formula	space group	system	theory	remark	change in the rigid work of separation per Co atom (from the pure crystal's) [eV]	peak traction (in rigid separation, estimated at r2SCAN's peak opening) [GPa]	relative change in the peak traction (from the pure crystal's, estimated at r2SCAN's peak opening) [%]
MoSi2	I4/mmm	cleavage through a sheet of Co on Mo sites in the (001) plane, C11b structure, 2.44 Co per nm² or 1 per 4 primitive cells of the plane, neutral cell, cut between atomic planes 1.33 Å apart, with Si outermost on both sides	RPBE on rescaled r²SCAN geometries	not checked against measurements; may be of another magnetic state	-1.03	29.9	-7.0